* m-HfO<sub>2</sub>, Ca<sub>Hf</sub>-Li<sub>i</sub> associate, charge 0, spin 1/2, about C1 symmetry, nucleus: Hf with 7 O at 2.05 to 2.24 Å, 2.12 Å from the atom with the most spin: r2SCAN on HSE06 geometries (remark: this charge is never the stable one) integrated spin magnetization in the atom's Voronoi volume -0.006 electrons
* tetragonal O<sub>3</sub>SrTi, Mg<sub>Ti</sub>-H<sub>i</sub> associate, charge 0, spin 1/2, about C1 symmetry, nucleus: Ti with 6 O at 1.85 to 2.08 Å, 2.02 Å from the atom with the most spin: HSE06 (remark: this charge is never the stable one; some of the distortion may be the host's own) p contribution to the site's PAW-sphere spin magnetisation -0.004 electrons, d-orbital spin population in the atom's PAW sphere -0.030 electrons
* gas-phase ion-pair formation e⁻ + TeCl(NMe2) → TeCl⁻ + NMe2⁺ (rearranged) + e⁻: CCSD(T)//ωB97X-D3(BJ) (remark: not checked against measurements) thermodynamic energy threshold E<sub>thr</sub> at 0 K 5.44 eV
* distorted form of the adsorbate-free c-TaN(100) surface, Al atom (bonded to O and 2 C, and to N of the surface) of intact adsorbed AlMe2(OiPr), adsorbed at an areal density of 0.65/nm²: r2SCAN on r2SCAN+rVV10 geometries (remark: the thin slab distorts; the surface is metastable, as it has a lower form) Al Bader charge (ground state) 2.36 e, QTAIM charge of Al in the presence of the core hole, including the hole's charge 2.53 e, core-hole-induced increase in the adsorbate's Bader electron count (overestimates CT) 0.47
* amorphous In-Zn oxide (In:Zn = 2:1), Zn atom (bonded to 4 O; 3.46 Å from the defect) at interstitial H (charge -1; as H on metal; nearest metals Zn at 1.7 Å, In at 1.9 Å, Zn at 2.8 Å, Zn at 3.0 Å and Zn at 3.4 Å): HSE06 on r2SCAN geometries (remark: such values missed their lab check; a learned potential made the glass; usually not the lowest form at this charge; includes a lasting rearrangement of the glass) ⁶⁷Zn quadrupolar coupling constant C_Q -27.3 MHz
* TiB2 (P6/mmm), AlB2-type structure, in tension along [0001], other stresses relaxed: PBEsol (remark: past the first instability in r2SCAN) σ<sub>true</sub> at 27.5% tensile strain 64.1 GPa, σ<sub>true</sub> at 30% tensile strain 65.3 GPa, σ<sub>true</sub> at 32.5% tensile strain 66.0 GPa, σ<sub>true</sub> at 35% tensile strain 66.0 GPa, σ<sub>true</sub> at 37.5% tensile strain 65.4 GPa, σ<sub>true</sub> at 40% tensile strain 64.4 GPa
* an O dangling bond (backed by two Hf) near the interface of amorphous HfO2 on monolayer MoS2, 1.4 Å into the amorphous HfO2 from interface 2, total charge +1, reaction: O-H + H on an anion → bare O + H2: r2SCAN+rVV10 (remark: one path at one site in one model; not checked against measurements) energy of the initial state relative to the neutral dangling bond alone, H2 in the gas and a hole at the valence edge of monolayer MoS2 -4.95 eV
* boundary diffusion of P in fcc Rh along the Σ11 (113)[1-10] symmetric tilt boundary: RPBE (remark: the same calculation in r2SCAN missed its lab check) [1-10] diffusion activation energy, migration plus any defect formation 2.01 eV, [33-2] diffusion activation energy, migration plus any defect formation 2.34 eV, minimum activation energy over directions, referenced to bulk diffusion 0.11 eV, activation energy in the easiest direction minus the bulk value, plus the segregation energy -0.74 eV
* amorphous In-Ga oxide (In:Ga = 1:2), O atom (neighbours Ga at 1.92 Å (which has 5 O), In at 2.13 Å (6 O), In at 2.20 Å (5 O); 3.28 Å from the defect) at an O vacancy holding one H (charge -1; as H on metal; the missing O was bonded to 2 In and 2 Ga; nearest metals In at 1.8 Å, Ga at 2.0 Å, In at 2.1 Å, Ga at 2.5 Å and Ga at 3.7 Å): r2SCAN (remark: not checked against measurements; a learned potential made the glass; metals trap two of the electrons, and in HSE06 such forms are almost never as stable as charge +1; without the cell's charged background, about 0.2 eV higher per unit of positive charge; with the core hole its sign may differ) O 1s BE shift (initial state only) vs. mean O BE of the defect-free film -0.68 eV, O 1s BE shift (initial state only, same atom, defective minus pristine) -0.37 eV
* F diffusion along the coincidence interface of W(110) with N-terminated TiN(111), coincidence-site match of 14:13 surface cells, θ = 0.8°, TiN strain 0.8%, -2.2%: RPBE (remark: the same calculation in r2SCAN missed its lab check; an idealized interface) energy of F in the substitutional position above its ground-state configuration there 0.00 eV, energy of the F_W–v_W pair above the most favourable F configuration there 0.83 eV
* monoclinic ZrO2 (P21/c), Ir on Zr's site, net spin 3 μB at charge +2 and 2 μB at charge +1: HISS + one-dimensional multiphonon theory with HSE06 coupling (remark: the spin is unsure; the host also self-traps holes; such values missed their lab check badly, and real capture can be far faster) direct MPE hole capture cross section at 300 K (initial charge +1) 1e-19 cm²
* Mo (Im-3m), interstitial hydrogen atom paired with a substitutional sulfur atom on the molybdenum site, supercell with 108 lattice sites: RPBE on rescaled r2SCAN geometries (remark: not checked against measurements; only an order of magnitude, with no vibrational entropy) log₁₀ K<sub>eq</sub> for the pairing reaction X + Y ⇌ XY at 100 °C (dilute limit, concentrations normalized per host atom) 6.0, log₁₀ K<sub>eq</sub> for the pairing reaction X + Y ⇌ XY at 400 °C (dilute limit, concentrations normalized per host atom) 3.3